Simulation summary

HfO2(-111) (monoclinic, hydroxylated, 2.3 terminal OH nm⁻² + 2.3 bridging OH nm⁻²), surface Hf atom (bonded to 6 O, and to Ru of the adsorbate; 1.9 Å below the adsorbate-free surface's top heavy atom) beside the adsorbed product of the step O-H* + RuCp2 → O-Ru(C5H5)* + CpH, θ = 0.76 nm⁻² by r²SCAN ΔSCF on r²SCAN+rVV10 geometries (remark: its lab check passed, but had no case like this; its calibration, in a metal, may not carry over; the product may have lower forms; less sure for a transition metal in a compound) → binding energy Eb of the hafnium 4f7/2 level with respect to the vacuum level of the surface without adsorbates (calibrated to one measured line) 21.00 eV